{"formula": "cubic calcium ruthenium germanide (Ca3Ru4Ge4)", "sg": "I-43m", "xc": "DFT-r2SCAN", "computed bandgap energy [eV]": 0.00}
{"formula": "orthorhombic strontium manganese nitride (Sr4MnN4)", "sg": "Pnma", "xc": "DFT-HSE06", "computed bandgap energy [eV]": 1.86}
{"formula": "monoclinic BCl5Sc4", "sg": "C2/m", "xc": "DFT-HSE06", "computed bandgap energy [eV]": 0.00}
{"formula": "monoclinic S3Se3Zr2", "sg": "Pm", "xc": "DFT-HSE06", "computed bandgap energy [eV]": 1.27}
{"formula": "Nd4N2S3", "sg": "C2/m", "xc": "DFT-HSE06", "remark": "4f levels left out", "computed bandgap energy [eV]": 2.06}
{"formula": "monoclinic sodium gadolinium ruthenium oxide (NaGd2RuO6)", "sg": "P21/c", "xc": "DFT-HSE06", "computed bandgap energy [eV]": 2.75}
{"formula": "scheelite hafnium germanate", "xc": "GW (G0W0 from r²SCAN)", "computed bandgap energy [eV]": 6.86}
{"formula": "rhombohedral Cl3I3KNb", "sg": "R3m", "xc": "DFT-HSE06", "computed bandgap energy [eV]": 1.44}